crystal	symmetry	method	result
Ca2MnCu3As4	P-4m2	r²SCAN	mean Bader charge (Ca) 1.45 e; mean Bader charge (Mn) 0.76 e; mean Bader charge (Cu) 0.02 e; mean Bader charge (As) -0.93 e
MnMo2Nb3	Cmmm	r²SCAN	mean Bader charge (Nb) 0.54 e; mean Bader charge (Mo) -0.64 e; mean Bader charge (Mn) -0.35 e
BaSb2Sn	I4/mcm	r²SCAN+rVV10	mean Bader charge (Ba) 1.28 e; mean Bader charge (Sn) 0.32 e; mean Bader charge (Sb) -0.80 e
Mg3Cd	P63/mmc	r²SCAN	mean Bader charge (Mg) 1.21 e; mean Bader charge (Cd) -3.63 e